monoclinic HfO$_{2}$, Cu incorporated on the Hf sublattice, charge -2, spin 1/2, about C1 symmetry, nucleus: Hf with 7 O at 2.01 to 2.27 Å, 3.6 Å from the atom with the most spin
functional: HSE06 hybrid DFT
remark: hardly checked against measurements for such a metal; the isotropic part lacks core polarization
Hf-177 isotropic HFCC: 7.53 MHz
¹⁷⁷Hf anisotropic hyperfine parameter b (A∥ = a + 2b): 0.56 MHz